Simulation summary

rhombohedral SrSn₂As₂(0001) on top of rhombohedral BaGeF₆(112̄0)
functional: r2SCAN+rVV10 with HSE06 band edges
remark: this method failed a lab check: a barrier's change between two metals on one substrate
electron barrier: 1.55 eV
hole barrier: 7.01 eV

interface between VNi₂ and β-Ga₂O₃(001)
functional: r2SCAN with HSE06 band edges
remark: this method failed its lab check
electron barrier: 0.17 eV
hole barrier: 4.01 eV

interface between MnSi and AlGaAs₂(001)
functional: r2SCAN with HSE06 band edges
remark: this method failed a lab check: a barrier's change between two contacts on one III–V crystal; this method failed a lab check: a barrier's change between two nitrides or other such compounds on Si or Ge
electron barrier: 1.01 eV
hole barrier: 0.73 eV

Pd on CdZnTe2(001)
functional: r2SCAN with HSE06 band edges
remark: this method failed a lab check: a barrier's change between two contacts on one III–V crystal; this method failed a lab check: a barrier's change between two nitrides or other such compounds on Si or Ge
electron barrier: 0.73 eV
hole barrier: 0.75 eV